First-principles data

InGaZnO4 (P2/m), P on O's site, Ga and Zn ordered in rows, charge -1, on the O site with 1 Zn at 1.98 Å and 3 In at 2.15 to 2.17 Å, atom: Zn with 4 O at 2.00 to 2.10 Å and 1 P at 2.17 Å, 2.2 Å from the defect by HSE06 ΔSCF on r2SCAN geometries (remark: such values missed their lab check, which had only other elements) => core-level Zn 2p binding-energy shift (relative to the perfect crystal) -0.30 eV